* β-gallium(III) oxide, Li-H pair (Li_Ga–H_i), on the Ga site with 4 O neighbours at a mean 1.84 Å, net spin 2 μB at charge +1 and 1 μB at charge 0: DD-r²SCAN (remark: the host also self-traps holes; such barriers missed their lab check, and real ones can be far lower) nonradiative hole capture barrier in the Marcus approximation, charge state 0 before capture 0.04 eV
* cubic yttria, Zr-H pair (Zr_Y–H_i), charge -1, spin 1/2, on the Y site with 6 O at a mean 2.28 Å, about C1 symmetry, nucleus: Y with 6 O at 2.25 to 2.35 Å, 3.78 Å from the atom with the most spin: hybrid DFT (HSE06) (remark: hardly checked against measurements for such a metal; the isotropic part lacks core polarization) ⁸⁹Y Fermi contact coupling a_iso -3.47 MHz, anisotropic ⁸⁹Y hyperfine parameter b (A∥ = a + 2b) -1.41 MHz
* an S vacancy with added H near the interface of amorphous Al2O3 on monolayer MoS2, 1.5 Å into the monolayer MoS2 from interface 1: r²SCAN+rVV10 (remark: one site in one model; a broken-symmetry spin state; not checked against measurements) binding energy (positive if bound) relative to interstitial H 1.0 Å into the amorphous Al2O3 (Fermi level at the CBM of monolayer MoS2) 0.44 eV
* wurtzite GaN with Ca on 16.7% of the cation sites and Zr on 16.7% of the cation sites, (0001) film at +2% biaxial strain, one quasi-random Ga32Ca8Zr8N48 cell, single domain: DFT (PBEsol) (remark: not checked against measurements) 33 component of the piezoelectric stress tensor e 1.99 C/m², 31 component of the piezoelectric stress tensor e -0.39 C/m², 15 component of the piezoelectric stress tensor e -0.17 C/m², e31,eff of a substrate-clamped thin film -1.52 C/m²
* amorphous TeO2 network, reaction Te-O + H2O → Te-OH + H-O of one molecule with one Te-O bond, at one 2.02 Å bond picked as typical, with the attacked Te bonded to 4 O, and the leaving O to 2 Te at an angle of 119° to the bond: PBE0-D3(BJ) on r²SCAN+rVV10 geometries (remark: a learned potential made the glass) calculated E_LUMO − E_HOMO at Γ for the starting cell without the molecule 4.68 eV, calculated Eg(Γ) of the cell in the reactant complex 4.78 eV
* the aqueous conversion of [Hf(C3H6NO3)(OH)3(H2O)] (distorted octahedral, singlet, ligand bound by 1 alcohol O and 1 carboxyl O, protonated at amine N) to [Hf(C3H7NO3)(OH)4(H2O)] (octahedral, singlet, ligand bound by 1 carboxyl O, protonated at alcohol O and amine N), balanced by liquid water; ligand, in any protonation state: L-serinate: r²SCAN-D4/SMD//B3LYP-D4 with no outer waters (remark: not checked against measurements) standard Gibbs energy change at 25 °C 8.4 kJ mol⁻¹
* reconstructed m-HfO2(001) (initially bare) with 0.9 per nm² of O→2 F substitutions, recoil ejection of F from the surface, kick along the outward normal to the F atom, which has 2 F-Hf bonds to the surface and is outermost, 1.06 nm² cell at 0 K, one trajectory after a recoil of 8.717 eV: r²SCAN molecular dynamics (remark: the fragment may still share charge with the slab where its flight was stopped) height gained by the fluorine atom after 5.85 fs 0.54 Å, height gained by the fluorine atom after 12.29 fs 1.07 Å, height gained by the fluorine atom after 18.37 fs 1.51 Å, height gained by the fluorine atom after 26.67 fs 2.04 Å, height gained by the fluorine atom after 36.1 fs 2.56 Å, height gained by the fluorine atom after 46.57 fs 3.08 Å
* β-Si3N4(0001) with 6.0 NH2 and 6.0 NH per nm², N atom (in C2H10N3Si; bonded to 2 H and N) of the adsorbed product of the step N-SiH(NMe2)2* + N2H4 → N-SiH(NMe2)(NHNH2)* + HNMe2 (earlier: SiH(NMe2)3 binds at N-H and loses NMe2 as HNMe2), coverage 0.67 per nm²: r²SCAN+rVV10 (remark: the product may have lower forms) N–H bond length 1.02 Å, length of the N–N bond 1.44 Å, height relative to the topmost heavy atom of the surface before adsorption 2.0 Å
* wurtzite zinc oxide, Pt at the Zn position, neutral, 2 unpaired electrons, Pt relaxed off the site: hybrid DFT (HSE06) on-site IFC of Pt (softest axis) 7.9 eV/Å², intermediate principal value of the onsite force-constant tensor Φii of the platinum atom 9.7 eV/Å², on-site spring constant k_max of platinum in the direction of greatest stiffness 14.5 eV/Å²
* F-43m AlP containing 7.6×10²⁰ cm⁻³ of O_P defects (3.12% of P sites), periodic array of neutral dopants, at the undoped r2SCAN lattice, site symmetry 3m, no spin-orbit coupling: LAK on r²SCAN geometries (remark: not checked against measurements) calculated undoped band-gap energy Eg0 2.399 eV
* SiO2 on (110) silicon, Si atom (bonded to 3 O at 1.61 to 1.63 Å and 1 Si at 2.32 Å; bonded to the added O; 1.3 Å into the amorphous SiO2 from the interface) at a Si dangling bond (backed by two O and one Si) with added OH (charge 0; 1.6 Å into the amorphous SiO2 from the interface) in a stack: HSE06 ΔSCF (remark: atoms' shifts narrowly missed their lab check; one small model of the interface; the frozen core made Si's shifts 12% too large in test molecules; includes this model's interface dipole) Si 2p XPS chemical shift from the mean binding energy inside the defect-free silicon 2.31 eV
* ZnInGaO4 [R3m], Gd on In's site, ordered model, neutral, averaged over directions: HSE06 (partly with r²SCAN force constants) + T-matrix and Boltzmann transport (remark: the same calculation in r2SCAN missed its lab check; the real, disordered material conducts heat much less well) defect density required to reduce the lattice thermal conductivity by 10% at 300 K 1.1e+20 per cm³
* 4H-SiC [P63mc], B on C's site next to Sc on Si's site, in its lowest form at each charge: hybrid DFT (HSE06) (remark: the pair may not be bound; its two charges lie on unlike sites or axes; not checked against measurements) defect level E(-1/-2) − Ev, hydrostatic strain with ΔV/V₀ = -1.5% 2.441 eV, defect level E(-1/-2) − Ev, hydrostatic strain with ΔV/V₀ = +1.5% 2.391 eV, Fermi level above EV at which the stable charge state changes between -1 and -2, with -2% biaxial strain in the (001) plane 2.616 eV, Fermi level above EV at which the stable charge state changes between -1 and -2, with +2% biaxial strain in the (001) plane 2.088 eV, thermodynamic transition level (-1/-2) relative to the valence band maximum, uniaxial stress along [100] giving -1% strain, energetically preferred orientation 2.427 eV, thermodynamic transition level (-1/-2) relative to the valence band maximum, uniaxial stress along [100] giving +1% strain, energetically preferred orientation 2.379 eV
* adsorbed HCHO on Ir(111) bearing 1.9 preadsorbed 1,1,1,5,5,5-hexafluoroacetylacetonate (hfac) groups per nm², 1.61 nm² cell, hfac: hexafluoroacetylacetonate: optB88-vdW//rev-vdW-DF2 (remark: the same calculation in rev-vdW-DF2 missed its lab check on clean surfaces) adsorption energy, with more negative values meaning stronger binding -1.03 eV
* CH2CHCH on the Ni-terminated (100) surface of δ-Ni2Si (axes b < a < c) bearing 15.3 Si atoms per nm², 1.05 nm² cell: rev-vdW-DF2 (remark: this method missed its lab check on clean surfaces; the surface itself rearranges) formation energy ΔEf with respect to gaseous CH4 and H2 2.34 eV, change in E_ads with respect to the pristine surface (positive = less strongly bound) -0.50 eV
* one niobium atom incorporated on the iridium sublattice of IrSi at 0.6 Å below the silicon-terminated (011) face, axes b < a < c: rev-vdW-DF2 (remark: this method missed its lab check on pure metals) E_f(Nb_Ir) with respect to solid Nb and Ir 1.04 eV, seg. energy (ref. like site at depth 3.5 Å, negative favors this site) 0.37 eV
* zinc-blende cadmium telluride, Rh at the Cd position: hybrid DFT (HSE06) lowest value of q among the stable charge states -1 e
* amorphous multicomponent oxide with In, Ga and Zn cations in a mole ratio of 5:1:3, O atom (bonded to 2 In and 2 Zn; 2.84 Å from the defect) at an O vacancy with one H 2.5 Å away (charge -1; as H on metal; the missing O was bonded to 3 In and 1 Zn; the metals nearest to the vacant site are In at 1.6 Å, In at 1.8 Å, Zn at 2.7 Å, In at 2.7 Å and In at 3.3 Å): DFT (r2SCAN) (remark: such values missed their lab check; a learned potential made the glass; metals trap two of the electrons, and in HSE06 such forms are almost never as stable as charge +1) C_Q(¹⁷O) 2.32 MHz, ηQ 0.56
* SiO2(101) (α-cristobalite, single SiOH: 4.9 nm⁻²), surface O atom (bonded to Si, and to Sb of the adsorbate; 0.4 Å below the adsorbate-free surface's top heavy atom) beside the adsorbed product of the step O-SbCl2* + Sb(SiMe3)3 → O-SbCl(Sb(SiMe3)2)* + SiMe3Cl (earlier: SbCl3 binds at O-H and loses Cl as HCl), coverage 0.61 per nm²: r²SCAN ΔSCF on r²SCAN+rVV10 geometries (remark: its lab check passed, but had no case like this; the product may have lower forms) initial-state term of ΔEB(O 1s) relative to the substrate line -0.33 eV
* post-reaction complex of the gas-phase protolysis TaH3Cl2 + H2 → TaH4Cl + HCl, singlet: PBE0-D3(BJ)//ωB97X-D3(BJ) (remark: not checked against measurements) H(298 K) − ΣH(free reactants, 298 K) 155.8 kJ mol⁻¹
* cleavage of Si3H8* into SiH3SiHSiH3* and H* on CoSi(100) with Co/Si termination and 1.9 preadsorbed Cp per nm², 1.56 nm² cell: r²SCAN+rVV10//rev-vdW-DF2 (remark: the same calculation in rev-vdW-DF2 missed its lab check on clean surfaces' barriers; the slab's lower magnetic state isn't used; the clean surface's cell may differ in width; the clean surface's value is doubtful) change in transition-state energy from the clean surface, with both energies relative to the gas 0.46 eV
* zinc-blende Si0.5Ge0.5, Mn at the Si position, an ordered alloy, charge 0, spin 3/2, about C3v symmetry, nucleus: Ge with 4 Si at 2.40 to 2.41 Å, 6.05 Å from the atom with the most spin, mean of 6 alike: hybrid DFT (HSE06) (remark: may be spin-contaminated; sensitive to the k-mesh) ∫(ρ↑ − ρ↓) dV over the atom's Voronoi cell -0.025 electrons, s-orbital spin population in the atom's PAW sphere -0.001 electrons, net p-electron spin within the atom's projector augmented-wave sphere -0.015 electrons, d-orbital spin population in the atom's PAW sphere -0.001 electrons
* amorphous multicomponent oxide with In, Ga and Zn cations in a mole ratio of 5:1:6, In atom (neighbours O at 2.03, 2.03 and 2.10 Å; H at 1.73 Å; nearest metal Zn at 3.25 Å; 1.73 Å from the defect) at an O vacancy holding one H (charge +1; as H on metal; the missing O was bonded to 2 In and 2 Zn; nearest metals Zn at 2.0 Å, In at 2.1 Å, In at 2.1 Å, Ga at 3.7 Å and Ga at 3.7 Å): DFT (r2SCAN) (remark: not checked against measurements; a learned potential made the glass; includes a lasting rearrangement of the glass; without the cell's charged background, about 0.2 eV higher per unit of positive charge; with the core hole its sign may differ) In 1s BE shift (initial state only) vs. mean In BE of the defect-free film 0.12 eV, defect-induced initial-state shift in the In 1s binding energy of the same atom 0.21 eV
* a-In-Zn-O (cation ratio In:Zn = 1:3), Zn atom (bonded to 4 O; 2.89 Å from the defect) at an O vacancy holding two H (charge +2; as one H on metal and a hydroxyl; the missing O was bonded to 4 Zn; nearest metals Zn at 1.9 Å, Zn at 1.9 Å, Zn at 2.1 Å, Zn at 3.2 Å and Zn at 3.4 Å): DFT (r2SCAN) (remark: such values missed their lab check; a learned potential made the glass) ⁶⁷Zn quadrupolar coupling constant C_Q 15.6 MHz, ηQ 0.67
* H/Ge(100)-(2×1) with H-Ge-Ge-H dimers, etch step (*Ge)2(*GeH)Ge(OH) + H2O(g) + NH3(g) → (*Ge)2Ge(OH)2 + *GeH2 + NH3(g) (H2O breaking the Ge-Ge dimer bond, with NH3 as the proton's relay), 1.28 nm² cell: RPBE//r²SCAN+rVV10 (remark: not checked against measurements) pre-reaction coadsorption energy of the two molecules (negative values indicate binding) -0.27 eV
* aqueous cleavage of the Si-O bond of Si(OH)3-OH by water (helped by acetic acid), 3 further explicit waters, etchant at 1 mol/L, associative path: LC-ωPBE-D3(BJ)/SMD//B3LYP-D4 (remark: this method missed its lab check) Gibbs energy of activation at 25 °C taken as the largest increase from the reactants or any preceding minimum 66.9 kJ mol⁻¹, common logarithm of the transition-state theory (TST) rate per bond per second in 1 molar etchant at 25 °C 1.1
* Nb4N3 [I4/mmm], dissolved Ni, rich limits set by the pure elements or spontaneous vacancies, ignoring other compounds: DFT (r2SCAN) (remark: this method missed its lab check; this route is in doubt) equilibrium activation energy Q for diffusion via Nb vacancies in the Nb-rich limit, measured from its lowest-energy site 5.03 eV, equilibrium activation energy Q for diffusion via Nb vacancies in the N-rich limit, measured from its lowest-energy site 3.20 eV
* gaseous AlH2(NEt2), name: (diethylamido)dihydridoaluminium: binary-encounter-Bethe (BEB) theory on Hartree-Fock orbitals with an ωB97M-V threshold (remark: this method missed its lab check) total electron-impact ionization cross section at the peak 16.6 Å²
* the transition state of the gas-phase protolysis SiHCl2N(CH3)2 + HCl → SiCl3N(CH3)2 + H2, singlet path: ωB97X-D3(BJ) imaginary-mode wavenumber (magnitude) 785 1/cm, Si–H bond length (additional bond between the reactants) 1.82 Å, Mayer bond order for the additional inter-reactant Si-H bond 0.20, Σq_Hirshfeld (atoms of reactant 1) 0.18 e
* amorphous multicomponent oxide with In, Ga and Zn cations in a mole ratio of 2:3:1, Ga atom (bonded to 4 O; 3.08 Å from the defect) at an O vacancy holding one H (charge -1; as H on metal; the missing O was bonded to 1 In, 1 Ga and 1 Zn; nearest metals In at 1.8 Å, Zn at 2.1 Å, Ga at 2.3 Å, In at 3.2 Å and In at 3.3 Å): HSE06 on r²SCAN geometries (remark: such values missed their lab check; a learned potential made the glass; it may ionize in a larger cell; metals trap two of the electrons, and in HSE06 such forms are almost never as stable as charge +1; includes a lasting rearrangement of the glass) C_Q(⁷¹Ga) -16.8 MHz
* reaction MoH2(NH3)Cp2* → MoH2Cp2* + NH3* on Mo/N-terminated β-Mo2N(001): harmonic transition-state theory on optB88-vdW//rev-vdW-DF2 (remark: the same calculation in rev-vdW-DF2 missed its lab check on barriers; an adsorbate's ring lies on the surface, and has nearly left its metal; the barrier may be far too high, as the path may not begin at the reactant's lowest pose) log10 of the forward rate coefficient in s⁻¹ at 200 °C 0.4, log10 of the forward rate coefficient in s⁻¹ at 300 °C 2.7, log10 of the forward rate coefficient in s⁻¹ at 400 °C 4.3
* one Pt atom adsorbed on θ-TaN(0001) with NH occupying every site of the next N layer: RPBE (remark: the same calculation in r2SCAN+rVV10 missed its lab check on metal adatoms; an idealized termination) Eb of the adatom relative to the free atom (negative = bound) -1.164 eV